Calculated properties

formula	space group	case	functional	remark	result
bare Ru(0001) substrate	-	ordered monolayer of the sulfonic acid C4H10O3S (R-SO3H → RSO3* + ½ H2, R = butyl), 4.54 molecules per nm², 2 per cell	optB88-vdW on rev-vdW-DF2 geometries	not checked against measurements; noisy by about 0.05 eV	substrate workfunction (WF) before SAM deposition 5.32 eV
reaction ring-C6* → chain-C6* on Si-terminated tetragonal MoSi2(112)	-	chain-C6: a chain of bare carbon atoms, ring-C6: a ring of bare carbon atoms	rev-vdW-DF2	the surface itself rearranges	C–C separation in the transition state of the bond undergoing scission 2.25 Å; absolute value of the transition-state imaginary frequency, frozen slab 269 1/cm; transition-state net Bader charge of the adsorbate -3.93 e; ZPE(TS) − ZPE(reactant state) -0.07 eV
gas-phase dissociation tBuBr → CH3CBrCH3 + CH3	-	parent molecule: tert-butyl bromide	ωB97M-V//ωB97X-D3(BJ)	not checked against measurements	ΔE_diss(0 K) 3.73 eV
SiF₃N(CH₃)₂(ads) on NiSi(111) with Ni/Si termination	-	-	optB88-vdW//rev-vdW-DF2	the same calculation in rev-vdW-DF2 missed its lab check on binding energies	Gibbs free energy change on adsorption (harmonic) at 200 °C and 10 Pa 0.69 eV; Gibbs free energy change on adsorption (harmonic) at 300 °C and 10 Pa 0.97 eV; Gibbs free energy change on adsorption (harmonic) at 400 °C and 10 Pa 1.24 eV
monolayer NbOCl₂ in the NbOI₂ structure	-	at +2% biaxial strain, relaxed from a polar start	HSE06 on r2SCAN+rVV10 geometries	not checked against measurements	calculated energy gap 1.97 eV
monoclinic zirconium dioxide	P2₁/c, #14	substitutional Sc impurity at the Zr site (Sc(Zr))	DFT-HSE06	this charge state isn't settled	minimum Sc–O interatomic distance in charge state -1 2.07 Å; magnitude of the Sc displacement from its lattice site for defect charge -1 0.03 Å
*CH₃NHCH → *CH₃NHC + *H on CoSi₂(111) (Si-terminated)	-	-	harmonic transition-state theory on r2SCAN+rVV10//rev-vdW-DF2	the same calculation in rev-vdW-DF2 missed its lab check on barriers	lg(k_fwd/s⁻¹) at 200 °C 6.3; lg(k_fwd/s⁻¹) at 300 °C 7.7; lg(k_fwd/s⁻¹) at 400 °C 8.7; lg(k_rev/s⁻¹) at 300 °C, site-normalised, unit coverages 5.2
the reaction Mo((CH3)3CN)2(N(CH3)2)2(g) + Zn(C2H5)2(g) → Mo(s) + Zn(g) + 2 CH3C(CH2)CH3(g) + 2 C2H4(g) + 4 HCN(g) + 6 H2(g)	-	-	r2SCAN+rVV10//rev-vdW-DF2	this method missed its lab check, putting depositions too far uphill	reaction energy without zero-point or thermal corrections 12.43 eV; ΔG at 200 °C with each gas at 1 bar 2.05 eV; ΔG at 300 °C with each gas at 1 bar 0.24 eV; ΔG at 400 °C with each gas at 1 bar -1.56 eV
amorphous SiO2 with 4.1 OH per nm²	-	band of the Si-O stretch of OH bonded to Si (mixed with the bend of OH bonded to Si; motion of the slab's own bonds; one mode per cell) at the reacting site before the step O-H* + O-Hf(NEtMe)3* → (O)2Hf(NEtMe)2* + HNEtMe (earlier: Hf(NEtMe)4 binds at O-H and loses NEtMe as HNEtMe), 1.5 nm² cell	r2SCAN+rVV10	such values missed their lab check in r2SCAN+rVV10; one small patch, and a learned potential made the glass	vibrational frequency in the harmonic approximation 971 1/cm
β-Ga2O3	C2/m	W on Ga's site, charge +2, spin 1/2, on the Ga site with 6 O at a mean 2.00 Å, about Cs symmetry, nucleus: O with 2 Ga at 1.89 to 2.04 Å and 1 W at 1.93 Å, 1.93 Å from the atom with the most spin, mean of 2 alike	DFT-HSE06	the sign means little, as η is near 1	eQV_zz/h at the ¹⁷O nucleus 2.42 MHz; asymmetry parameter η 0.90
tetragonal Sr₄In₂N	I4₁/amd, #141	r2SCAN structure	DFT-r2SCAN	-	ballistic-limit conductance per cross-sectional area, current crossing the (001) plane 0.0482 ×10¹⁵ S/m²; ballistic-limit conductance per cross-sectional area, current crossing the (100) plane 0.213 ×10¹⁵ S/m²; ballistic-limit conductance per cross-sectional area, current crossing the (110) plane 0.222 ×10¹⁵ S/m²; ballistic-limit conductance per cross-sectional area, current crossing the (101) plane 0.211 ×10¹⁵ S/m²; ballistic-limit conductance per cross-sectional area, current crossing the (111) plane 0.221 ×10¹⁵ S/m²
amorphous InGaZnO4 of low density (5.24 g/cm³)	-	O atom (bonded to 1 In, 1 Ga and 1 Zn; to 1 In and 2 Ga without the defect; 3.88 Å from the defect) at interstitial H (charge +1; as a hydroxyl; nearest metals Ga at 2.4 Å, Ga at 2.5 Å, Zn at 2.9 Å, Zn at 3.1 Å and Ga at 3.2 Å)	DFT-r2SCAN	not checked against measurements; a learned potential made the glass; without the cell's charged background, about 0.2 eV higher per unit of positive charge; with the core hole its sign may differ	initial-state oxygen 1s core-electron binding energy minus its mean value in the film without defects -0.51 eV; initial-state ΔBE(O 1s) vs. the same atom without the defect -0.53 eV
dissociative electron attachment to gas-phase CHFCl yielding H⁻ and CFCl	-	-	B2GP-PLYP-D3(BJ)//ωB97X-D3(BJ)	not checked against measurements	thermodynamic threshold (T = 0 K) 2.77 eV
Cl occupying the oxygen site in amorphous 2:1:2 In-Ga-Zn oxide	-	charge -1, as a chloride ion, with two electrons trapped near it, with Cl bonded to Ga at 2.37 Å, In at 2.50 Å, In at 2.54 Å, In at 2.81 Å	DFT-r2SCAN	a learned potential made the glass; in a larger cell the conduction band may take its electrons	harmonic wavenumber of the highest localised defect vibration (host immobilised) 307 1/cm; q_Bader of that Cl -0.64 e
amorphous InGaZnO_x (In/Ga/Zn molar ratio 2/1/1)	-	O atom (bonded to 2 In, 1 Ga and 1 Zn at 1.90 to 2.29 Å), defect-free, quenched sample 3	HSE06 on r2SCAN geometries	such values missed their lab check; a learned potential made the glass	C_Q(¹⁷O) -3.18 MHz
monoclinic HfO2	P21/c	N on O's site next to N on O's site, charge +2, spin 1, on the O site with 3 Hf at a mean 2.08 Å and the O site with 3 Hf at a mean 2.08 Å, about C1 symmetry	PBEsol on HSE06 geometries	-	total net spin on hafnium atoms 0.24 electrons; total net spin on nitrogen atoms 1.50 electrons; total net spin on oxygen atoms 0.26 electrons
gaseous Os(OH)3	-	name: trihydroxoosmium	PBE0-D3(BJ)//ωB97X-D3(BJ)	not checked against measurements	VIE 8.07 eV; adiabatic ionisation energy 7.78 eV; EA (vertical) 0.93 eV
F-terminated Si(100)-(2×1), one F per dimer atom	-	etch step (*Ge)2SiF2 + HF(g) → (*Ge)SiF3 + *GeH (HF breaking the Si-Ge back bond; once the site has reacted with 1 F2; Ge in place of two of the site's Si neighbours), 1.18 nm² cell	RPBE//r2SCAN+rVV10	not checked against measurements	reactant adsorption energy before reaction (negative means binding) 0.07 eV; energy of the product relative to the separated reactants -0.61 eV
an O vacancy near the interface of Si4O5N2 on Si(001)	-	0.3 Å into the amorphous Si4O5N2 from interface 1, total charge 0, reaction: Si-Si + HCl → Si-Cl + H-Si	DFT-HSE06	one path at one site in one model; not checked against measurements	energy of the initial state with respect to the neutral site plus free HCl 0.03 eV; saddle-point energy relative to the neutral site and HCl at infinite separation 1.82 eV; formation energy of the final state from the neutral site and gas-phase HCl 0.09 eV
amorphous InGa₃Zn₂O₈ with an amorphous HfO₂ overlayer	-	Zn atom (bonded to 5 O at 1.96 to 2.20 Å; 2.7 Å into the amorphous InGa3Zn2O8 from the interface) in a stack	HSE06 ΔSCF	atoms' shifts narrowly missed their lab check; one small model of the interface	ΔBE(Zn 2p) vs. the amorphous InGa₃Zn₂O₈ interior mean -0.14 eV
oxygen ad-atom on a single freestanding sheet of 2H-phase WS₂	-	-	r2SCAN+rVV10	not checked against measurements	binding energy of the free neutral atom to the sheet (positive if bound) 3.26 eV
RuAl	Pm-3m	interstitial Al, Al-Al dumbbell on Al's site, oriented about ⟨110⟩	DFT-r2SCAN	-	relaxation volume V_rel calculated with a supercell of 108 lattice sites 22.3 Å3
amorphous Al₂O₃ surface with OH at an areal density of 7.2 nm⁻²	-	C atom (bonded to N and 3 C) of intact adsorbed tBuNH2, coverage 0.90 per nm²	HSE06 ΔSCF on r2SCAN+rVV10 geometries	one small patch, and a learned potential made the glass; the surface is metastable, as it has a lower form	C 1s BE (vs. E_vac of the adsorbate-free surface, one-point calibration to experiment) 292.13 eV
amorphous Si₂N₂O slab bearing NH₂ (1.7 nm⁻²), OH (3.4 nm⁻²) and NH (3.4 nm⁻²)	-	reaction O-H* + MoO2Cl2 → O-MoO2Cl* + HCl at a full inhibitor layer of (dimethylamino)trimethylsilane (bound by SiMe3(NMe2) + H* → SiC3H9* + C2H7N; 2.5 per nm²), 1.18 nm² cell, gas at 10 Pa	transition-state theory on rev-vdW-DF2//r2SCAN+rVV10	not checked against measurements; its edge-sharing tetrahedra may be unusually reactive; one patch of a glass that a learned potential made; the slab has a lower form; with estimated vibrations	log10 of the site-normalised net rate (s⁻¹) at 250 °C, parallel reactions not considered -12.1; log10 of the site-normalised net rate (s⁻¹) at 400 °C, parallel reactions not considered -9.7; log10 of the site-normalised net rate (s⁻¹) at 550 °C, parallel reactions not considered -8.2
5-layer stack of BN in Ab Bc Ca Ab Ba stacking	-	sites lettered from the bottom, anions in capitals	HSE06 on r2SCAN+rVV10 geometries	not checked against measurements	ΔV (electrostatic potential averaged over atomic sites, layer 2 − layer 1, counted from the bottom) 133.4 mV; ΔV (electrostatic potential averaged over atomic sites, layer 3 − layer 2, counted from the bottom) 118.7 mV; ΔV (electrostatic potential averaged over atomic sites, layer 4 − layer 3, counted from the bottom) 115.2 mV; ΔV (electrostatic potential averaged over atomic sites, layer 5 − layer 4, counted from the bottom) -18.1 mV
single Cu adatom on Cu(100) with 25% of the surface-layer atoms replaced by Pb	-	-	DFT-PBEsol	the same calculation in r2SCAN+rVV10 missed its lab check on metal adatoms; the adatom is metastable, as it's lower once it enters or rearranges the surface; the added element's arrangement is assumed	adatom binding energy relative to the free atom (negative = bound) -3.005 eV
bare (110) face of NiAl	-	surface Al atom (bonded to 6 Ni and 4 Al, and to O of the adsorbate; level with the adsorbate-free surface's top heavy atom; one of 2 alike) beside reacted H2O2 (split into 2 × OH (on Al and Ni)), coverage 1.08 per nm²	PBEsol ΔSCF on r2SCAN+rVV10 geometries	its lab check passed, but had no case like this; its calibration, in a metal, may not carry over; other products may be lower	binding energy of the Al 2p3/2 photoemission line (zero at the Fermi level, calibrated using one measured line) 72.93 eV
dissociation of adsorbed CH₃CHCH into CH₃CHC* and H* on Al-terminated θ-CuAl₂(001)	-	-	harmonic transition-state theory on optB88-vdW//rev-vdW-DF2	the same calculation in rev-vdW-DF2 missed its lab check on barriers	lg(k_fwd/s⁻¹) at 200 °C 2.6; lg(k_fwd/s⁻¹) at 300 °C 4.6; lg(k_fwd/s⁻¹) at 400 °C 5.9; lg(k_rev/s⁻¹) at 300 °C, site-normalised, unit coverages 9.0
reaction Ti(N(CH3)2)CpN* + H* → TiCpN* + HN(CH3)2* on N/Ti-terminated TiN(100)	-	-	RPBE//rev-vdW-DF2	the saddle is only one stage's, and another may be higher; DFT didn't follow the whole path	activation barrier from reactants adsorbed at infinite separation 0.83 eV
gas-phase electron-impact dissociative ionization MoS + e⁻ → Mo⁺ + S + 2e⁻	-	-	ωB97M-V//ωB97X-D3(BJ)	not checked against measurements	thermodynamic threshold (T = 0 K) 10.56 eV
HfO₂/SiO₂ gate stack on Si₀.₇₅Ge₀.₂₅(001) biaxially strained to Si	-	mean line of the regular Si atoms inside the amorphous SiO2 on the channel's lower face in a stack	HSE06 ΔSCF	one small model of the interface; the alloy is an ordered stand-in; the frozen core made Si's shifts 12% too large in test molecules; includes this model's interface dipole	Si 2p binding energy shift relative to the average inside the Si₀.₇₅Ge₀.₂₅ layer 3.93 eV
amorphous oxide of In and Ga in the atomic ratio 3:1	-	In atom (bonded to 5 O; 2.68 Å from the defect) at interstitial H (charge +1; as a hydroxyl; nearest metals In at 2.5 Å, In at 2.7 Å, In at 2.7 Å, Ga at 2.8 Å and Ga at 2.9 Å)	LAK on r2SCAN geometries	such values missed their lab check, which had only other elements; a learned potential made the glass; includes a lasting rearrangement of the glass	¹¹⁵In quadrupolar coupling constant C_Q 243 MHz